Simulation summary

[r2SCAN+rVV10] HfO2(-111) (monoclinic, hydroxylated, 2.3 terminal OH nm⁻² + 2.3 bridging OH nm⁻²), surface O atom (bonded to 3 Hf, and to Hf of the adsorbate; 2.1 Å below the adsorbate-free surface's top heavy atom) beside the adsorbed product of the step O-H* + (O)2Hf(NMe2)2* → (O)3Hf(NMe2)* + HNMe2 (earlier: Hf(NMe2)4 binds at O-H and loses NMe2 as HNMe2, then the grafted group loses NMe2 as HNMe2 to another O-H), adsorbate coverage of 0.76 per nm² (remark: the product may have lower forms): shortest O-Hf bond distance = 2.07 Å, largest bond length d(O–Hf) = 2.18 Å, d(O–Hf_ads) = 2.67 Å